crystal; case; functional; remark; result
bare TiN(100); "H2 adsorbed on a full inhibitor layer of iodoethane (bound by EtI → C2H5* + I*; 1.7 per nm²), 1.78 nm² cell"; r2SCAN+rVV10; -; "change in the cell's dipole moment on adsorption (positive if its positive end points outward) 0.03 e Å; work function change upon adsorption -0.02 eV; ZPVE contribution to the adsorption energy 0.13 eV; molar entropy of adsorption (harmonic) at 250 °C and 1 bar -111 J/(mol K)"
non-crystalline HfO₂ with 6.7 surface OH groups per square nanometer; "H2O adsorbed on a full inhibitor layer of 1-hexyne (bound by BuCCH + OH* → C6H9* + H2O; 5.0 per nm²), 1.19 nm² cell"; r2SCAN+rVV10; "one patch of a glass that a learned potential made; the reference surface relaxed to a lower form"; "change in the cell's dipole moment on adsorption (positive if its positive end points outward) 0.04 e Å; ZPVE contribution to the adsorption energy 0.11 eV; molar entropy of adsorption (harmonic) at 250 °C and 1 bar -156 J/(mol K)"
bare ruthenium(0001); "H2O adsorbed on a full inhibitor layer of (diethylamino)trimethylsilane (bound by SiMe3(NEt2) → SiC7H18N* + ½ H2; 1.9 per nm²), 1.57 nm² cell"; r2SCAN+rVV10; includes a rearrangement of the surface; "change in the cell's dipole moment on adsorption (positive if its positive end points outward) 0.03 e Å; work function change upon adsorption -0.04 eV; ZPVE contribution to the adsorption energy 0.10 eV; molar entropy of adsorption (harmonic) at 250 °C and 1 bar -125 J/(mol K)"